First-principles data

formula, space group, functional, result
triclinic C30H14CuF8O4, P-1, r2SCAN+rVV10, electron density-of-states effective mass 11 m0; NC (300 K) 9.5e+20 cm^-3; spacing of the two lowest conduction bands in the spin channel of the CBM 0.74 eV; energy distance to the bottom of the conduction band of opposite spin 0.71 eV; hole effective mass mp* 23 m0; mh* (DOS) 8.6 m0
monoclinic Rb6Ta4S25, C2/c, r2SCAN+rVV10, electron density-of-states effective mass 3.0 m0; NC (300 K) 1.3e+20 cm^-3; energy distance from the lowest conduction band to the next 0.25 eV; mh* (DOS) 13 m0; Nv at 300 K 1.1e+21 cm^-3; splitting of the top two valence bands 0.00 eV
triclinic C16H14N4O4, P-1, r2SCAN+rVV10, electron density-of-states effective mass 11 m0; NC (300 K) 9.7e+20 cm^-3; energy distance from the lowest conduction band to the next 0.00 eV; hole effective mass mp* 18 m0; mh* (DOS) 11 m0; Nv at 300 K 9.1e+20 cm^-3
monoclinic C3H8S2, P21/c, r2SCAN+rVV10, electron density-of-states effective mass 2.7 m0; NC (300 K) 1.1e+20 cm^-3; energy distance from the lowest conduction band to the next 0.00 eV; hole effective mass mp* 3.5 m0; mh* (DOS) 5.9 m0; Nv at 300 K 3.6e+20 cm^-3
triclinic C12H12CoN10O10S2, P-1, r2SCAN+rVV10, electron density-of-states effective mass 6.5 m0; NC (300 K) 4.1e+20 cm^-3; spacing of the two lowest conduction bands in the spin channel of the CBM 0.78 eV; energy distance to the bottom of the conduction band of opposite spin 1.03 eV; mh* (DOS) 10 m0; Nv at 300 K 8.1e+20 cm^-3
orthorhombic LiAc4CuO8, Cmmm, r2SCAN, electron density-of-states effective mass 3.1 m0; NC (300 K) 1.3e+20 cm^-3; energy distance from the lowest conduction band to the next 4.23 eV; hole effective mass mp* 1.9 m0; mh* (DOS) 4.0 m0; Nv at 300 K 2e+20 cm^-3
beta-NaTiP2O7, -, r2SCAN+U, electron density-of-states effective mass 10 m0; NC (300 K) 8e+20 cm^-3; spacing of the two lowest conduction bands in the spin channel of the CBM 0.00 eV; energy distance to the bottom of the conduction band of opposite spin 0.63 eV; hole effective mass mp* 16 m0; mh* (DOS) 8.5 m0
monoclinic YWO4, C2, r2SCAN+U, electron density-of-states effective mass 3.6 m0; NC (300 K) 1.7e+20 cm^-3; spacing of the two lowest conduction bands in the spin channel of the CBM 0.04 eV; hole effective mass mp* 11 m0; mh* (DOS) 15 m0; Nv at 300 K 1.5e+21 cm^-3